First-principles data

HSE06 hybrid DFT predicts that In on the P site near the interface of Al2O3 on In-terminated InP(001) (4.7 Å into the InP from interface 2, the lower cation-terminated (001) face of InP against Al2O3, at a site bonded to 4 In) (remark: one site in one model; a metastable level; this method missed its lab check) has an ε_vert(+1→0) − E_VBM(InP) of 0.80 eV, a Franck-Condon shift in the final state of the +1 → 0 charge transition of 0.30 eV, an ε_vert(0→+1) − E_VBM(InP) of 0.23 eV, a Franck-Condon shift in the final state of the 0 → +1 charge transition of 0.28 eV and a mass-weighted structural difference between the equilibrium geometries in charge states +1 and 0 of 4.0 amu^½ Å.